Simulation summary

crystal  system  functional  remark  result
α-cristobalite SiO2(101) with 4.9 single silanols per nm²  band of the Hf-O stretch of OH bonded to Hf (one mode per cell) at the reacting site before the step Hf-O-H* + Hf(NMe2)4 → Hf-O-Hf(NMe2)3* + HNMe2 (earlier: HfCl4 binds at O-H and loses Cl as HCl, then H2O replaces the grafted group's Cl with OH, releasing HCl (three times)), 1.6 nm² cell  r2SCAN+rVV10  -  mean bond length ⟨r⟩ of the stretching bonds 1.917 angstrom; Cartesian force constant of the bonded pair projected onto the bond axis 25.1 eV/Å²
otherwise H-covered Si(001)-2×1  band of the antisymmetric B-H stretch of BH2 bonded to two Si (one mode per cell) at the reacting site after the step BH3(g) → BH2* + H* (at neighbouring atoms of two dimers in one row (bare Si and bare Si)), 2.4 nm² cell  DFT (PBEsol)  the product may have lower forms  mean bond length ⟨r⟩ of the stretching bonds 1.206 angstrom